Ca$_3$ZrTi$_2$Si$_3$O$_{15}$ [C2/c]; PBE0; calculated energy band gap: 5.79 eV
(10$\bar{1}$4) Bi$_2$CoFeO$_6$ surface [R3]; DFT-r2SCAN; surface energy: 1.06 J m-2
hexagonal CoO; DFT-HSE06; calculated smallest direct band-gap energy E$_g$,dir: 2.25 eV
MgAgSb [F$\bar{4}$3m]; r²SCAN with the gap of HSE06, with independent particles; 365 nm k value of the film: 3.02; n$_{film}$(365 nm): 4.09